Computed values

[HSE06] a-Al2HfO5, Sb_Hf (remark: this method failed its lab check; a learned potential made the glass): standard deviation of the (+1/0) trap level above EV among sites = 0.45 eV, standard deviation of the (0/-1) trap level above EV among sites = 0.38 eV, standard deviation of the (+1/-1) trap level above EV among sites = 0.41 eV
[r2SCAN+rVV10] a-Ge3PSe6 (remark: a learned potential made the glass): specific mass = 4.09 g/cm^3